Calculated properties

At the r²SCAN+D3(BJ) level, Se substituting for Te in trigonal Te (P3121) (1 in 27) (remark: doubtful: it includes the strain energy of another functional's geometry) shows a substitution energy of 0.05 eV.